Crystal & Space group & System & Method & E_vac − EF [eV] & experiment \\
\hline
PbTe2 & I4/mcm, No. 140 & (213)-oriented surface & PBEsol & 4.71 & - \\
Th2Zn17-type Sm2Fe15Al2 & R-3m & (10-11) surface & r2SCAN & 3.67 & - \\
B2 ScZn & Pm-3m, No. 221 & (110)-oriented surface & r2SCAN+rVV10 & 3.99 & - \\
K3Bi2 & C2/c, No. 15 & (110)-oriented surface & r2SCAN+rVV10 & 2.63 & - \\
YRu3Si2 & P6/mmm & (30-31) surface & PBEsol & 4.36 & - \\
LaCoAsH & P4/nmm, No. 129 & (112)-oriented surface & r2SCAN & 3.26 & - \\
LaNd2Co & Pnma, No. 62 & (011)-oriented surface & r2SCAN & 2.60 & - \\
Sc3Cu4Si4 & Immm, No. 71 & (121)-oriented surface & r2SCAN & 4.31 & - \\
Cu2HfGa & P6_3/mmc, No. 194 & (10-16)-oriented surface & r2SCAN & 4.07 & - \\
Rh6CuAl5 & Cmmm & (110) surface & r2SCAN & 4.38 & - \\
Ti & Im-3m, No. 229 & (100)-oriented surface & r2SCAN & 3.23 & Ti (β, Im-3m): work function 3.65 eV \\
ZrMoMn & Cmcm, No. 63 & (001)-oriented surface & r2SCAN & 3.22 & - \\
Mn & P4_132, No. 213 & (110)-oriented surface & r2SCAN & 3.85 & Mn (I-43m): work function 3.76 eV (photoelectric) \\
Zr9O2N4 & P-3c1, No. 165 & (01-14)-oriented surface & r2SCAN & 2.95 & - \\
Mn2Fe3Al4 & C2/m & (101) surface & r2SCAN & 4.50 & - \\
Hf2ZrSi2 & P4/mbm, No. 127 & (201)-oriented surface & r2SCAN & 4.06 & - \\
Pr2Sn3Bi & Cmmm, No. 65 & (010)-oriented surface & r2SCAN & 4.13 & - \\
Co2Pt3 & I4/mmm, No. 139 & (107)-oriented surface & r2SCAN & 5.11 & - \\
Fe2Al3Si3 & P21/c & (010) surface, no spin & r2SCAN & 4.53 & - \\
Ta3Rh & Pm-3n, No. 223 & (211)-oriented surface & PBEsol & 4.17 & - \\
ErTi2Fe9 & R-3m & (11-26) surface & r2SCAN & 4.01 & - \\
TiV4W & C2/m, No. 12 & (310)-oriented surface & r2SCAN & 4.79 & - \\
CoOs & Pmma, No. 51 & (100)-oriented surface & r2SCAN & 5.26 & - \\
Ba2AgZn3 & Fmmm, No. 69 & (111)-oriented surface & r2SCAN & 2.52 & - \\
BaCuSb2 & Cmcm, No. 63 & (131)-oriented surface & r2SCAN+rVV10 & 3.74 & - \\
Zr3InN & Cmcm, No. 63 & (130)-oriented surface & LDA & 3.95 & - \\
V3B4 & Immm, No. 71 & (001)-oriented surface & r2SCAN & 3.93 & - \\
Ac3P2S & Immm, No. 71 & (001)-oriented surface & PBEsol & 2.26 & - \\
Ni4Ir & I4/m, No. 87 & (231)-oriented surface & r2SCAN & 4.76 & - \\
Mo2BC & Cmcm, No. 63 & (111)-oriented surface & r2SCAN & 4.46 & - \\
Sc2ZrAg & P4/mmm, No. 123 & (102)-oriented surface & r2SCAN & 3.83 & - \\
CaPtCu & Pnma, No. 62 & (101)-oriented surface & r2SCAN+rVV10 & 3.06 & - \\